DFT results

We ran PET-OMat-S (machine-learned potential) on W2MnFe (P4/mmm) and found that its VRH shear modulus G is 56.50 GPa, its E_Hill is 156.8 GPa, its elastic constant C11 is 274.1 GPa, its elastic constant C12 is 203.1 GPa, its elastic constant C13 is 222.9 GPa and its elastic constant C33 is 253.8 GPa.

We ran PET-OMat-S (machine-learned potential) on Cd5 Pt5 Sr2 (P-6m2, hexagonal) and found that its VRH shear modulus G is 31.11 GPa, its E_Hill is 82.76 GPa, its elastic constant C11 is 116.7 GPa, its elastic constant C12 is 52.64 GPa, its elastic constant C13 is 60.55 GPa and its elastic constant C33 is 159.3 GPa.

We ran MACE-MPA-0 (machine-learned potential) on half-Heusler TiNiGe (F-43m) and found that its VRH shear modulus G is 66.22 GPa, its E_Hill is 171.4 GPa, its elastic constant C11 is 211.5 GPa, its elastic constant C12 is 102.6 GPa and its elastic constant C44 is 75.49 GPa.

When Hg1 S2 Zn1 (P3m1, trigonal) (at the lattice parameters of CdHgS2) is calculated with optB88-vdW, the VRH shear modulus G is 17.13 GPa, the E_Hill is 43.59 GPa, the elastic constant C11 is 52.07 GPa, the elastic constant C12 is 21.57 GPa and the elastic constant C13 is 16.68 GPa.

We ran PET-OMat-S (machine-learned potential) on Al3 Cu1 (C2/m, monoclinic) and found that its VRH shear modulus G is 29.99 GPa, its E_Hill is 81.40 GPa, its Hill-averaged Poisson ratio is 0.357, its polycrystalline P-wave velocity is 5.808 km/s, its isotropic aggregate VS is 2.739 km/s and its Debye temperature from elastic wave velocities is 372.1 K.

When C1 In4 N3 (Pm-3m, cubic) is calculated with MACE-MPA-0 (machine-learned potential), the VRH shear modulus G is 93.36 GPa, the E_Hill is 236.4 GPa, the elastic constant C11 is 298.8 GPa, the elastic constant C12 is 103.5 GPa, the elastic constant C44 is 90.61 GPa and the Hill-averaged Poisson ratio is 0.266.

We ran PBE+D3(BJ) on Hf2 S1 Se3 (P3m1, trigonal) and found that its VRH shear modulus G is 27.30 GPa, its E_Hill is 66.00 GPa, its elastic constant C11 is 127.6 GPa, its elastic constant C12 is 24.87 GPa and its elastic constant C13 is 8.96 GPa.

We ran PET-OMat-S (machine-learned potential) on hawleyite (cadmium sulfide) and found that its VRH shear modulus G is 18.35 GPa, its E_Hill is 49.39 GPa, its elastic constant C11 is 67.62 GPa, its elastic constant C12 is 46.48 GPa, its elastic constant C44 is 26.53 GPa and its Hill-averaged Poisson ratio is 0.346. Measurements on CdS (hexagonal, P63mc) find a shear modulus of 15 GPa (polycrystal, 293 K), a Young's modulus of 42 GPa (293 K, polycrystal average from single-crystal data) and a Poisson's ratio of 0.38 (293 K, polycrystal average from single-crystal data).

We ran MACE-MPA-0 (machine-learned potential) on Si3 Sn1 (P-4m2, tetragonal) and found that its VRH shear modulus G is 31.84 GPa, its E_Hill is 83.55 GPa, its elastic constant C11 is 119.9 GPa, its elastic constant C12 is 41.74 GPa, its elastic constant C13 is 59.28 GPa and its elastic constant C33 is 107.0 GPa.

When Ge1 Si1 (R-3m, rhombohedral) is calculated with PBE, the VRH shear modulus G is 55.04 GPa, the E_Hill is 132.4 GPa, the elastic constant C11 is 154.9 GPa, the elastic constant C12 is 38.53 GPa and the elastic constant C13 is 29.65 GPa.

When Ce4MnFe3Si4 (P-4m2) is calculated with PET-OMat-S (machine-learned potential), the VRH shear modulus G is 28.04 GPa, the E_Hill is 75.36 GPa, the elastic constant C11 is 162.8 GPa, the elastic constant C12 is 69.59 GPa, the elastic constant C13 is 45.91 GPa and the elastic constant C33 is 102.3 GPa.

When N3 Ti2 Zr1 (C2/c, monoclinic) is calculated with PET-OMat-S (machine-learned potential), the VRH shear modulus G is 131.1 GPa, the E_Hill is 333.9 GPa, the highest zone-center phonon frequency of the computed cell is 614.8 cm-1, the relative energy vs. Immm ordering is 1.621 meV atom⁻¹, the Hill-averaged Poisson ratio is 0.273 and the polycrystalline P-wave velocity is 8.359 km/s.

We ran PBE on In3PAs2 (I-4m2) (remark: doubtful) and found that its VRH shear modulus G is 24.76 GPa, its E_Hill is 64.06 GPa, its elastic constant C11 is 89.64 GPa, its elastic constant C12 is 25.46 GPa, its elastic constant C13 is 40.44 GPa and its elastic constant C33 is 73.54 GPa.

We ran MACE-MPA-0+D3(BJ) (machine-learned potential) on Ag1 Cu3 O2 (R-3m, rhombohedral) and found that its VRH shear modulus G is 5.49 GPa, its E_Hill is 16.16 GPa, its elastic constant C11 is 108.7 GPa, its elastic constant C12 is 77.83 GPa, its elastic constant C13 is 83.25 GPa and its elastic constant C33 is 115.0 GPa.

We ran AM05 on lonsdaleite-type tin and found that its VRH shear modulus G is 23.93 GPa, its E_Hill is 60.07 GPa, its elastic constant C11 is 76.86 GPa, its elastic constant C12 is 27.32 GPa, its elastic constant C13 is 18.35 GPa and its elastic constant C33 is 86.20 GPa. In the lab, Sn (I41/amd) shows a Young's modulus of 55 GPa (polycrystal, rolled). In the lab, Sn (tetragonal, I41/amd) shows a shear modulus of 18 GPa (298 K).

We ran rigid-ion Morse (force field) on Ba1 O8 Sc2 Si2 (P-3, trigonal) (remark: doubtful: it relaxed to a cell whose proportions differ from the given one's by over 8%) and found that its VRH shear modulus G is 23.57 GPa, its E_Hill is 62.67 GPa, its elastic constant C11 is 108.7 GPa, its elastic constant C12 is 57.22 GPa, its elastic constant C13 is 38.73 GPa and its elastic constant C33 is 78.38 GPa.